polar orthorhombic (Pca21) Hf0.5Zr0.5O2 with Ge on 18.8% of the cation sites, stress-free, one quasi-random Hf13Zr13Ge6O64 cell / r2SCAN+rVV10 (remark: not checked against measurements; the polar phase is strongly distorted) / cell length a 5.319 Å / b-axis length 4.966 Å / c-axis lattice parameter 5.031 Å
bismuth-doped TiO2 anatase with interstitial hydrogen (1 Bi in place of Ti and 1 H_int in 8 formula units), space group P1, fully optimized lattice, most stable atomic arrangement found, axes referred to ideal anatase with a ≤ b / DFT (PBEsol) (remark: not checked against measurements) / a-axis length 3.760 Å / cell length b 3.769 Å / c-axis lattice constant 10.327 Å / formula-unit volume 36.58 Å3 / largest absolute difference between a cell angle and 90° 0.9 deg
magnesium- and titanium-codoped wurtzite GaN, with 16.7% and 16.7% of cation sites occupied, respectively, 0 GPa, Ga32Mg8Ti8N48 quasirandom supercell, single configuration / HSE06 hybrid DFT (remark: not checked against measurements) / cell length a 3.234 Å / c-axis lattice parameter 5.180 Å
gallium-doped TiO2 anatase with interstitial lithium (2 Ga in place of Ti and 2 Li_int in 8 formula units), minimum-energy configuration among those examined, no residual stress, sp. gr. P-1, anatase parent-cell axes (a ≤ b) / DFT (PBEsol) (remark: not checked against measurements) / a-axis length 3.792 Å / cell length b 3.871 Å / c-axis lattice constant 9.435 Å / formula-unit volume 34.63 Å3 / largest absolute difference between a cell angle and 90° 0.2 deg
La-substituted AlN (layered hexagonal, no buckling allowed, 8.33 cation% La in total, packed plane by plane into adjoining basal planes), fully relaxed Al44La4N48 supercell / DFT-LDA (remark: not checked against measurements) / cell length a 3.356 Å / c-axis lattice parameter 4.289 Å
ZrO2:(Y,V) in the polar Pca2₁ phase, on 3.12% and 3.12% of cation sites respectively, 0 GPa, Zr30YVO64 quasirandom supercell, single configuration / DFT (PBEsol) (remark: not checked against measurements) / cell length a 5.276 Å / b-axis length 5.051 Å / c-axis lattice parameter 5.076 Å
zinc blende GaN co-doped with 16.7% Ca and 16.7% Hf on the cation sites, 0 GPa, Ga32Ca8Hf8N48 quasirandom supercell, single configuration / DFT-LDA (remark: not checked against measurements) / cell length a 4.641 Å
wurtzite Al0.75Sc0.25N with Hf on 6.25% of the cation sites and compensating vacancies on 2.08% of the cation sites, (0001) film at 0% biaxial strain, one quasi-random Al32Sc12Hf3N48 cell / r2SCAN meta-GGA (remark: not checked against measurements) / cell length a 3.276 Å / c-axis lattice parameter 4.942 Å
layered hexagonal GaN alloyed with Mg and Nb (4.17% and 2.08% of the cation sublattice, respectively), flat layers imposed, 0 GPa, Ga45Mg2NbN48 quasirandom supercell, single configuration / r2SCAN meta-GGA (remark: not checked against measurements) / cell length a 3.317 Å / c-axis lattice parameter 4.730 Å
tetragonal SnP (space group I4mm) / r2SCAN meta-GGA / cell length a 3.8349 Å / c-axis lattice parameter 6.0861 Å [measured: a = 3.831, c = 5.963 Å (GeP type, tetragonal, high-pressure phase quenched to ambient, powder X-ray diffraction)]
a random fcc Al0.833Mg0.167 alloy / r2SCAN meta-GGA / unit cell parameter a 4.072 Å / ⟨d(Al-Al)⟩ 2.867 Å / mean d(Al-Mg) 2.907 Å / ⟨d(Mg-Mg)⟩ 2.934 Å
perovskite SrTiO3 supercell of 8 formula units with 1 Ti replaced by Zn and another 2 by Nb, most stable configuration found, fully relaxed, P4 symmetry, pseudocubic a ≤ b ≤ c / DFT-LDA (remark: not checked against measurements; functionals give different space groups) / a-axis length 3.867 Å / cell length b 3.867 Å / c-axis lattice constant 3.936 Å / formula-unit volume 58.86 Å3 / mean octahedron–anion–octahedron bond angle 169.0 deg
anatase TiO2 with 2 Nd for Ti and 1 O vacancy in 16 formula units, lowest arrangement found, stress-free, space group P1, the ideal anatase cell's axes a ≤ b / r2SCAN+rVV10 (remark: not checked against measurements) / a-axis length 3.782 Å / cell length b 3.811 Å / c-axis lattice constant 10.200 Å / formula-unit volume 36.75 Å3 / largest absolute difference between a cell angle and 90° 0.1 deg
AlN (wurtzite), B content 4.17% of cation sites, 0 GPa, Al46B2N48 quasirandom supercell, single configuration / r2SCAN+rVV10 (remark: not checked against measurements) / cell length a 3.082 Å / c-axis lattice parameter 4.940 Å
BaSnO3 perovskite, (001) film at +3% biaxial strain, space group Fmmm, pseudocubic axes a ≤ b / DFT-LDA (remark: not checked against measurements; its symmetry isn't settled) / a-axis length 4.208 Å / cell length b 4.208 Å / c-axis lattice constant 4.008 Å / formula-unit volume 70.97 Å3 / mean octahedron–anion–octahedron bond angle 172.5 deg
tetragonal Mg2Ir5B2As (space group P4/mbm) / r2SCAN meta-GGA / cell length a 9.397 Å / c-axis lattice parameter 2.960 Å